Computed values

r²SCAN gives an O atom (bonded to 1 In, 1 Ga and 1 Zn at 1.83 to 2.10 Å) in reduced-density amorphous InGaZnO<sub>4</sub> (ρ = 5.53 g cm⁻³) (defect-free, quenched sample 6) (remark: such values missed their lab check; a learned potential made the glass) a NQCC C_Q for ¹⁷O of 5.13 MHz and a quadrupolar asymmetry of 0.53.